Computed values

At the the Boltzmann equation for a metal (on r2SCAN's electron-phonon coupling, with PBEsol's spin-orbit correction) level, Hf2In5 (P4/mbm) shows a mean free path of electrons at 300 K in r2SCAN, with any correction for spin-orbit coupling of 7.1 nm, a phonon-limited resistivity at 300 K in r2SCAN, with any correction for spin-orbit coupling of 32.91 μΩ cm, a resistivity at 300 K of a square wire 8 nm wide in r2SCAN, with any correction for spin-orbit coupling of 22.3 μΩ cm, a Drude lifetime of the electrons at 300 K in r2SCAN, with any correction for spin-orbit coupling of 13.7 fs, a ratio of the highest to the lowest resistivity by direction of 4.88 and a phonon-limited resistivity at 300 K along the best direction of 15.47 μΩ cm.

At the phonons alone in r2SCAN, at 300 K level, Y2Rh2Ge (C2/c) shows a mean free path of electrons at 300 K in r2SCAN, with any correction for spin-orbit coupling of 2.2 nm and a phonon-limited resistivity at 300 K in r2SCAN, with any correction for spin-orbit coupling of 95.01 μΩ cm.

According to the Boltzmann equation for a metal (on r2SCAN's electron-phonon coupling, with PBEsol's spin-orbit correction), Ta$_{2}$AlC MAX phase (P6$_{3}$/mmc) has a mean free path of electrons at 300 K in r2SCAN, with any correction for spin-orbit coupling of 9.3 nm, a phonon-limited resistivity at 300 K of 16.13 μΩ cm, a resistivity at 300 K of a square wire 8 nm wide in r2SCAN, with any correction for spin-orbit coupling of 19.5 μΩ cm, a Drude lifetime of the electrons at 300 K in r2SCAN, with any correction for spin-orbit coupling of 12.9 fs, a ratio of the highest to the lowest resistivity by direction in r2SCAN, with any correction for spin-orbit coupling of 6.98 and a phonon-limited resistivity at 300 K along the best direction in r2SCAN, with any correction for spin-orbit coupling of 11.53 μΩ cm. Experimentally, it has a resistivity of 23 μΩ cm (273 K).

At the the Boltzmann equation for a metal (on r2SCAN's electron-phonon coupling, with PBEsol's spin-orbit correction) level, YAuIn2 (I4/mmm) shows a mean free path of electrons at 300 K in r2SCAN, with any correction for spin-orbit coupling of 9.0 nm, a phonon-limited resistivity at 300 K in r2SCAN, with any correction for spin-orbit coupling of 20.43 μΩ cm, a resistivity at 300 K of a square wire 8 nm wide in r2SCAN, with any correction for spin-orbit coupling of 34.3 μΩ cm, a Drude lifetime of the electrons at 300 K in r2SCAN, with any correction for spin-orbit coupling of 9.9 fs, a ratio of the highest to the lowest resistivity by direction of 1.90 and a phonon-limited resistivity at 300 K along the best direction of 17.21 μΩ cm.

At the the Boltzmann equation for a metal (on r2SCAN's electron-phonon coupling, with PBEsol's spin-orbit correction) level, Hf$_{2}$Al$_{3}$ (Fdd2) shows a mean free path of electrons at 300 K in r2SCAN, with any correction for spin-orbit coupling of 6.3 nm, a phonon-limited resistivity at 300 K of 32.44 μΩ cm, a resistivity at 300 K of a square wire 8 nm wide in r2SCAN, with any correction for spin-orbit coupling of 36.0 μΩ cm, a Drude lifetime of the electrons at 300 K in r2SCAN, with any correction for spin-orbit coupling of 13.2 fs, a ratio of the highest to the lowest resistivity by direction in r2SCAN, with any correction for spin-orbit coupling of 2.19 and a phonon-limited resistivity at 300 K along the best direction in r2SCAN, with any correction for spin-orbit coupling of 22.49 μΩ cm.

According to phonons alone in r2SCAN, at 300 K, rock-salt yttrium monosulfide (Fm$\bar{3}$m) has a mean free path of electrons at 300 K in r2SCAN, with any correction for spin-orbit coupling of 4.3 nm and a phonon-limited resistivity at 300 K in r2SCAN, with any correction for spin-orbit coupling of 23.49 μΩ cm.

At the phonons alone in r2SCAN, at 300 K level, C11b molybdenum disilicide shows a mean free path of electrons at 300 K in r2SCAN, with any correction for spin-orbit coupling of 42.1 nm and a phonon-limited resistivity at 300 K of 14.59 μΩ cm. Experiment gives it a resistivity of 21.5 μΩ cm (tetragonal).

According to phonons alone in r2SCAN, at 300 K, ZrTiC (C2/m) has a mean free path of electrons at 300 K in r2SCAN, with any correction for spin-orbit coupling of 4.5 nm and a phonon-limited resistivity at 300 K of 36.47 μΩ cm.

According to phonons alone in r2SCAN, at 300 K, Zr$_{4}$RhSi (P4/mcc) has a mean free path of electrons at 300 K in r2SCAN, with any correction for spin-orbit coupling of 2.2 nm and a phonon-limited resistivity at 300 K in r2SCAN, with any correction for spin-orbit coupling of 108.39 μΩ cm.

According to the Boltzmann equation for a metal (on r2SCAN's electron-phonon coupling, with PBEsol's spin-orbit correction), Ti$_{7}$TaN$_{8}$ (Fm$\bar{3}$m) has a mean free path of electrons at 300 K in r2SCAN, with any correction for spin-orbit coupling of 2.9 nm, a phonon-limited resistivity at 300 K of 21.50 μΩ cm, a resistivity at 300 K of a square wire 8 nm wide in r2SCAN, with any correction for spin-orbit coupling of 26.0 μΩ cm, a Drude lifetime of the electrons at 300 K in r2SCAN, with any correction for spin-orbit coupling of 3.8 fs, a ratio of the highest to the lowest resistivity by direction in r2SCAN, with any correction for spin-orbit coupling of 1.00 and a phonon-limited resistivity at 300 K along the best direction in r2SCAN, with any correction for spin-orbit coupling of 21.50 μΩ cm.

At the phonons alone in r2SCAN, at 300 K level, Ca$_{2}$Rh$_{3}$P (R$\bar{3}$m) shows a mean free path of electrons at 300 K in r2SCAN, with any correction for spin-orbit coupling of 5.0 nm and a phonon-limited resistivity at 300 K of 36.50 μΩ cm.

According to phonons alone in r2SCAN, at 300 K, Ti$_{3}$NbAl$_{2}$C$_{2}$ (P3m1) has a mean free path of electrons at 300 K in r2SCAN, with any correction for spin-orbit coupling of 11.7 nm and a phonon-limited resistivity at 300 K of 20.29 μΩ cm.

At the phonons alone in r2SCAN, at 300 K level, Ti5O2 (C2/c) shows a mean free path of electrons at 300 K in r2SCAN, with any correction for spin-orbit coupling of 4.1 nm and a phonon-limited resistivity at 300 K in r2SCAN, with any correction for spin-orbit coupling of 88.73 μΩ cm.

According to phonons alone in r2SCAN, at 300 K, scandium digermanide (Cmcm) has a mean free path of electrons at 300 K in r2SCAN, with any correction for spin-orbit coupling of 6.9 nm and a phonon-limited resistivity at 300 K of 19.28 μΩ cm.

At the the Boltzmann equation for a metal (on r2SCAN's electron-phonon coupling, with PBEsol's spin-orbit correction) level, Zr$_{6}$PdBi$_{2}$ (P$\bar{6}$2m) shows a mean free path of electrons at 300 K in r2SCAN, with any correction for spin-orbit coupling of 3.8 nm, a phonon-limited resistivity at 300 K in r2SCAN, with any correction for spin-orbit coupling of 53.16 μΩ cm, a resistivity at 300 K of a square wire 8 nm wide in r2SCAN, with any correction for spin-orbit coupling of 27.1 μΩ cm, a Drude lifetime of the electrons at 300 K in r2SCAN, with any correction for spin-orbit coupling of 9.3 fs, a ratio of the highest to the lowest resistivity by direction of 6.78 and a phonon-limited resistivity at 300 K along the best direction of 22.94 μΩ cm.

According to phonons alone in r2SCAN, at 300 K, Ti$_{2}$BC (Cmcm) has a mean free path of electrons at 300 K in r2SCAN, with any correction for spin-orbit coupling of 7.5 nm and a phonon-limited resistivity at 300 K in r2SCAN, with any correction for spin-orbit coupling of 20.93 μΩ cm.